First-principles data

Compound  System  Functional  Remark  Electric quadrupole coupling constant C_Q of the O-17 nucleus [MHz]
amorphous indium zinc oxide with an atomic In:Zn ratio of 2:1  O atom (bonded to 3 In and 1 Zn; 3.20 Å from the defect) at an O vacancy holding two H (charge 0; as two H on metals; the missing O was bonded to 2 In and 2 Zn; nearest metals Zn at 2.1 Å, In at 2.3 Å, In at 2.5 Å, In at 3.0 Å and Zn at 3.3 Å)  LAK on r2SCAN geometries  such values missed their lab check; a learned potential made the glass; includes a lasting rearrangement of the glass  2.62